* hydroxylated monoclinic HfO₂(1̄11) surface (2.3 terminal OH/nm², 2.3 bridging OH/nm²), N atom (bonded to H, C and N; donating an H bond to O) of intact adsorbed 1,2,4-triazole, areal coverage of 0.76 per square nanometer: r2SCAN ΔSCF on r2SCAN+rVV10 geometries (remark: not checked against measurements) core-level N 1s binding-energy shift (relative to N bonded to H, C and N in gaseous triazole) -1.10 eV, initial-state part of the N 1s shift (relative to N bonded to H, C and N in gaseous triazole) 0.32 eV, final-state (screening) part of the N 1s shift (relative to N bonded to H, C and N in gaseous triazole) -1.42 eV
* β-trisilicon tetranitride, H at an interstitial site neighboring P incorporated on the Si sublattice, charge 0, atom: N with 1 P at 1.73 Å and 2 Si at 1.75 Å, 1.7 Å from the defect: r2SCAN ΔSCF (remark: such values missed their lab check) ΔEB(N 1s) relative to the same site in the perfect lattice 0.26 eV, ΔEB(N 1s) relative to the perfect-crystal N site average 0.36 eV, initial-state N 1s binding-energy shift with respect to the corresponding site in the pristine crystal 0.49 eV, screening contribution to the N 1s binding-energy shift with respect to the corresponding site in the pristine crystal -0.23 eV